Task: estimate the HSE06+D3(BJ) result for tetragonal TaNbSe [P4mm].
Answer: bulk modulus 121 GPa

Q: What does DFT (LDA) give for tetragonal Hf2Co3NiSi4 [P-4m2]?
A: The bulk modulus is 212 GPa.

Task: estimate the DFT-PBEsol result for YInPb2O7 [Imma].
Answer: bulk modulus 149 GPa

Q: What does MACE-MPA-0 (machine-learned potential) give for monoclinic MoFe3B4 [Cm]?
A: The bulk modulus is 235 GPa.

Q: What does DFT-PBEsol give for tetragonal HfCr3N2 [P4mm] (remark: doubtful)?
A: The bulk modulus is 234 GPa.

Task: estimate the DFT-PBEsol result for monoclinic Pt2ZnSi2 [C2/m].
Answer: bulk modulus 161 GPa

Task: estimate the PET-OMat-S (machine-learned potential) result for orthorhombic PdNi2AuIn2 [Cmmm].
Answer: bulk modulus 105 GPa

Task: estimate the DFT-PBEsol result for trigonal AgScSe2 [P3m1].
Answer: bulk modulus 68 GPa

Q: What does DFT-r2SCAN give for trigonal Mg2SiS4 [P-3m1]?
A: The bulk modulus is 58 GPa.

Q: What does MACE-MPA-0 (machine-learned potential) give for monoclinic HfSnGe2O8 [C2/m]?
A: The bulk modulus is 194 GPa.

Task: estimate the DFT-r2SCAN result for rhombohedral Co2NiAl2 [R3m].
Answer: bulk modulus 155 GPa

Task: estimate the MACE-MPA-0 (machine-learned potential) result for tetragonal Zr2MoAg [P4/mmm].
Answer: bulk modulus 120 GPa